Computed values

Task: estimate the r²SCAN result for a neutral missing Ba atom (13-fold site) in orthorhombic Ba4GaO in #31 (24-atom supercell, referenced to the pure elements) (remark: doubtful: a label or description may not fit the structure that was computed).
Answer: formation energy E_f 0.57 eV

Q: What does PBEsol give for a neutral Zr vacancy (5-fold site) in Zr2N2O in C2/m (30-atom cell, from the pure elements)?
A: The formation energy E_f is 10.19 eV.

Task: estimate the HSE06 result for a neutral As-on-Al antisite defect (site 1 of 3) in monoclinic Ga4Al3As6Sb in #8 (56-atom supercell, referenced to the pure elements) (remark: doubtful: it includes the strain energy of another functional's geometry).
Answer: formation energy E_f 2.51 eV

Q: What does rMS-RPBEl give for a neutral missing P atom in tetragonal LaPdGeP in #129 (32-atom supercell, referenced to the pure elements) (remark: doubtful: it includes the strain energy of another functional's geometry)?
A: The formation energy E_f is 1.32 eV.

Q: What does MACE-MPA-0 (machine-learned potential) give for a neutral missing Nb atom in tetragonal Hf2Nb2CN3 in #123 (32-atom supercell, referenced to the pure elements)?
A: The formation energy E_f is 1.68 eV.

Task: estimate the BEEF-vdW result for neutral interstitial Zn in trigonal SrZn2P2 in #164 (30-atom supercell, referenced to the pure elements).
Answer: formation energy E_f 2.31 eV

Task: estimate the r²SCAN+SOC result for a neutral As-on-Sb antisite defect (site 1 of 2) in triclinic In7PAs4Sb2 in #1 (28-atom supercell, referenced to the pure elements) (remark: doubtful: it includes the strain energy of another functional's geometry).
Answer: formation energy E_f -0.34 eV

Task: estimate the r²SCAN result for a neutral Pt vacancy in CrPt2Al in P4/mmm (32-atom cell, from the pure elements).
Answer: formation energy E_f 2.40 eV